First-principles data

ScSiGeNbO8 (space group I-4m2) by PBEsol → volumetric mass density 4.699 g/cm3, mean NN distance 1.751 angstrom, lattice parameter along the a axis 6.545 angstrom, c 6.049 angstrom, average distance d_avg from Si to the 4 nearest atoms 1.638 angstrom, average distance d_avg from Ge to the 4 nearest atoms 1.738 angstrom
Ga3AlO6 (space group Cm) by PBEsol → volumetric mass density 5.394 g/cm3, mean NN distance 1.857 angstrom, lattice parameter along the a axis 12.15 angstrom, unit-cell edge length b 3.005 angstrom, c 5.772 angstrom, conventional unit-cell parameter β 104.0 deg
AlScN2 (space group Pmm2) by PBEsol → volumetric mass density 4.213 g/cm3, mean NN distance 2.088 angstrom, lattice parameter along the a axis 3.008 angstrom, unit-cell edge length b 4.356 angstrom, c 9.020 angstrom, average distance d_avg from Al to the 6 nearest atoms 2.108 angstrom
Al3YN4 (space group Pmmm) by LDA → volumetric mass density 4.769 g/cm3, mean NN distance 2.060 angstrom, lattice parameter along the a axis 2.976 angstrom, unit-cell edge length b 4.400 angstrom, c 6.007 angstrom, average distance d_avg from Al to the 6 nearest atoms 2.114 angstrom
W2ZrHfO10 (space group P1) by LDA → volumetric mass density 7.968 g/cm3, mean NN distance 1.857 angstrom, lattice parameter along the a axis 4.812 angstrom, unit-cell edge length b 5.530 angstrom, c 6.953 angstrom, average distance d_avg from Zr to the 6 nearest atoms 2.109 angstrom
Zn2Mg3CdO6 (space group P1) by PBEsol → volumetric mass density 4.562 g/cm3, mean NN distance 1.985 angstrom, lattice parameter along the a axis 5.746 angstrom, unit-cell edge length b 5.751 angstrom, c 6.191 angstrom, average distance d_avg from Zn to the 4 nearest atoms 1.999 angstrom
SnGeSe2S2 (space group P2/m) by PBE+D3(BJ) → volumetric mass density 5.070 g/cm3, mean NN distance 2.521 angstrom, lattice parameter along the a axis 5.926 angstrom, unit-cell edge length b 3.633 angstrom, c 6.293 angstrom, conventional unit-cell parameter β 91.86 deg
Al3Ga5InSb3As6 (space group P31m) by PBEsol → volumetric mass density 4.973 g/cm3, mean NN distance 2.494 angstrom, lattice parameter along the a axis 7.181 angstrom, c 10.16 angstrom, average distance d_avg from Ga to the 4 nearest atoms 2.520 angstrom, average distance d_avg from In to the 4 nearest atoms 2.632 angstrom
Ag3Zn (space group Imm2) by PBEsol → volumetric mass density 10.12 g/cm3, mean NN distance 2.751 angstrom, lattice parameter along the a axis 2.862 angstrom, unit-cell edge length b 9.218 angstrom, c 4.839 angstrom, average distance d_avg from Zn to the 12 nearest atoms 2.816 angstrom
W4Al4Bi3Sb (space group Imm2) by PBE → volumetric mass density 11.90 g/cm3, mean NN distance 2.785 angstrom, lattice parameter along the a axis 4.974 angstrom, unit-cell edge length b 9.954 angstrom, c 8.975 angstrom, average distance d_avg from Bi to the 10 nearest atoms 2.956 angstrom
HfSiO4 (hafnium(IV) silicate) (space group Pmmm) by PBE → volumetric mass density 7.054 g/cm3, mean NN distance 1.905 angstrom, lattice parameter along the a axis 2.976 angstrom, unit-cell edge length b 6.471 angstrom, c 6.614 angstrom, average distance d_avg from Hf to the 6 nearest atoms 2.032 angstrom; vs experiment: HfSiO4 (hafnon, zircon type, I41/amd): density = 6.976 g/cm³ (from X-ray cell)
AlGa3B2AsSb5 (space group Cm) by LDA → volumetric mass density 5.610 g/cm3, mean NN distance 2.357 angstrom, lattice parameter along the a axis 20.92 angstrom, unit-cell edge length b 4.012 angstrom, c 7.030 angstrom, conventional unit-cell parameter β 109.2 deg